First-principles data

Calculations on Ba3SSe2 [P-3m1, trigonal] ((11-20) in-plane biaxial strain of +1%) with hybrid DFT (HSE06) yield a volume of 35.6 Å³/atom.
Calculations on Al5Pd4Co [P4/mmm, tetragonal] with MACE-MPA-0 (machine-learned potential) yield an elastic constant C44 of 83.47 GPa, a Poisson's ratio (Hill average) of 0.352, a longitudinal speed of sound in a polycrystal of 5.548 km/s, a transverse speed of sound in a polycrystal of 2.648 km/s and an elastic Debye temperature of 369.8 K.